When CH3CHC* → CH2CHC* + H* on Ru(0001) is calculated with optB88-vdW//rev-vdW-DF2 (remark: not checked against measurements), the Δ_rE for separately adsorbed species is -0.03 eV.
When the reaction [C4H7O]* + Mo(CO)6 → [C4H7O]Mo(CO)5* + CO at a full inhibitor layer of butanal (bound by butanal → C4H7O* + ½ H2; 5.9 per nm²), less one molecule per cell, on bare molybdenum(110) (1.54 nm² cell) is calculated with optB88-vdW//r2SCAN+rVV10 (remark: not checked against measurements; the separated products may be too high), the ΔE_rxn (separated reactants → separated products) is 1.98 eV.